First-principles data

Within rev-vdW-DF2, a vacancy on an inner site of N in free-standing monolayer WSi2N4 is found to have a most stable charge state for E_F at midgap of 0.00 e.

Within r²SCAN, cubic SiC (3C, F-43m) with 6.25% of the silicon atoms replaced by gallium (3.0×10²¹ cm⁻³) (periodic neutral impurities, r2SCAN lattice of the undoped host, spin-orbit coupling neglected) (remark: not checked against measurements) is found to have a valence band edge shift due to doping (lowest split component) of -0.743 eV, a spectral weight w of the lowest-lying state split from the VB edge of 10 %, an E_v(doped) − E_v(undoped) for the second-lowest sublevel of the split edge of 0.192 eV and a share of the valence-band-edge spectral weight in the second-lowest split level of 87 %.

Within r2SCAN+rVV10 on rescaled rev-vdW-DF2 geometries, subsurface interstitial O under the Si-terminated MnP-type RhSi(011) surface (axes b < a < c, 1.3 O atoms/nm², most stable site up to 2.15 Å deep) (remark: the same calculation in rev-vdW-DF2 missed its lab check on pure metals) is found to have an absorption energy E_abs (O from gaseous H2O minus H2, negative values exothermic) of 2.02 eV and an E_rel with respect to O_ads of 1.89 eV.

Within ωB97M-V//ωB97X-D3(BJ), the removal of one chlorine atom from an isolated WFCl2 molecule to leave WFCl (remark: not checked against measurements; includes a large, rough spin-orbit shift; a ground state's spin is unsure) is found to have a bond dissociation energy at 0 K of 4.07 eV.